Calculated properties

| compound | case | theory | remark | result |
|---|---|---|---|---|
| SiH3CH3* ⟶ SiH2CH3* + H* on a 5.1 nm⁻² F-precovered, Si-terminated IrSi(011) surface (b < a < c) | slab cell with a surface area of 1.57 nm² | harmonic transition-state theory on rev-vdW-DF2 | this method missed its lab check on clean surfaces' barriers; any barrier to entering the layer is left out | log10 of the unblocked reaction probability per gas-surface encounter at 300 °C (no blocking by the layer) 0.0 |
| Mg_4 cluster on a 1T-PtSe2 monolayer | lowest-energy 3D or upright configuration | r²SCAN+rVV10 | - | minimum Mg–Mg distance within the cluster 2.96 Å; shortest distance to a surface Se atom 2.63 Å; total Hirshfeld spin moment of the cluster 0.1 Bohr magnetons; cluster–substrate binding energy excluding the relaxation of the detached cluster (positive = bound) 3.57 eV |
| rhombohedral yttrium oxyfluoride | Fe_Y defect | DD-RSH-CAM | - | shortest Fe–O bond length, q = 0 1.92 Å; Fe off-site displacement, q = 0 0.53 Å; shortest Fe–O bond length, q = -1 2.03 Å; Fe off-site displacement, q = -1 0.37 Å; shortest Fe–O bond length, q = -2 1.94 Å; Fe off-site displacement, q = -2 0.87 Å |
| the reaction Al(CH3)2(Cp)* → Al(CH3)(Cp)* + CH3* on Al/Cu-terminated η2-CuAl(001) (axes b < c < a) | - | RPBE//rev-vdW-DF2 | - | activation barrier relative to the adsorbed reactant 0.01 eV; E_TS − E(gas-phase reactant) -0.24 eV |
| [Hf(C6H4O2)(OH)(H2O)4]⁺ cation in water | pentagonal bipyramidal, singlet, ligand bound by 2 phenolic O; ligand, in any protonation state: catecholate | B3LYP-D4/C-PCM with 12 explicit outer waters | - | mean bond length from Hf to the ligand's phenolic O 2.125 Å; average Hf–O(hydroxide) bond length 2.052 Å; ⟨r(Hf–OH2)⟩ 2.251 Å; number of H-bonds donated by the solute to the outer waters 8; number of hydrogen bonds accepted from outer-sphere water molecules 6 |
| α-antimony telluride | Re_Sb defect | HSE06 hybrid DFT | - | shortest Re–Te bond length, q = +1 2.74 Å; Re off-site displacement, q = +1 0.28 Å; shortest Re–Te bond length, q = 0 2.70 Å; Re off-site displacement, q = 0 0.24 Å; shortest Re–Te bond length, q = -1 2.68 Å; Re off-site displacement, q = -1 0.22 Å |
| hafnon (hafnium silicate) | P_Si-Y_Hf complex, ground-state configuration in each charge state | r2SCAN meta-GGA | not checked against measurements | lowest principal elastic dipole moment at charge 0 (positive sign: defect expands the lattice) 5.9 eV; median of the three elastic dipole tensor eigenvalues for the defect with charge 0 (positive when the crystal tends to expand) 11.1 eV; largest eigenvalue of the defect force-dipole tensor at charge 0 (positive when the defect expands the lattice) 11.2 eV |
| fluorinated (-111)-oriented slab of monoclinic ZrO2 with 18.0 × 10¹⁴ fluorine atoms per cm² | ligand transfer F* + SiCl(CH3)3 → Cl* + SiF(CH3)3, which hands Cl to a top Zr atom (originally bonded to 5 F and 3 O), 1.33 nm² slab cell | r²SCAN+rVV10 | the starting site has a lower form; the surface is metastable, as it has a lower form | Bader charge of the reacting Zr atom at the transition state 2.76 e; Bader charge of the reacting F atom at the transition state -0.80 e; Bader charge of the reacting Si atom at the transition state 2.93 e; Bader charge of the reacting Cl atom at the transition state -0.63 e |